First-principles data

Bis(ethylcyclopentadienyl)ruthenium adsorbed on a full inhibitor layer of pyridine (bound by pyridine → C5H4N* + ½ H2; 4.7 per nm²), less one molecule per cell, on clean (110) surface of tungsten (1.48 nm² cell) was studied in rev-vdW-DF2//r2SCAN+rVV10 (remark: not checked against measurements), where its adsorption energy of the intact molecule, negative when bound equals -1.09 eV. MoCl5 adsorbed on a full inhibitor layer of HCOOH (bound by HCOOH + OH* → CHO2* + H2O; 4.1 per nm²) on amorphous SiO2 with 4.1 OH per nm² (1.45 nm² cell) was studied in r2SCAN+rVV10 (remark: not checked against measurements; one patch of a glass that a learned potential made; the slab has a lower form), where its adsorption energy of the intact molecule, negative when bound equals -0.96 eV.